| compound | symmetry | method | result |
|---|---|---|---|
| BaPd$_2$Au | R$\bar{3}$m | r2SCAN meta-GGA | DOS at E$_F$ 0.31 per eV per atom |
| CsNaIn$_2$I$_8$ | P$\bar{3}$ | r2SCAN+rVV10 | ΔE$_f$ -0.98 eV/atom |
| Cr$_2$P$_3$TeO$_{12}$ | Cc | r2SCAN+U shifted to the HSE06 gap | long-wavelength limit of the optical refractive index n$_∞$ 1.92; ε$_{inf}$ 3.69; n(589 nm) 2.00; long-wavelength birefringence 0.208; birefringence (λ = 589 nm) 0.246; direct-transition absorption onset at α = 1 × 10⁴ cm⁻¹ 2.41 eV |
| Sr7Os4O19 | C2/m | r2SCAN meta-GGA | bulk-to-shear modulus ratio 2.11; longitudinal speed of sound 5.09 km/s; transverse elastic wave velocity v$_t$ 2.74 km/s; mean sound speed 3.06 km/s; θ$_D$ 388 K; minimal lattice thermal conductivity (k$_{min}$) 1.1 W/mK |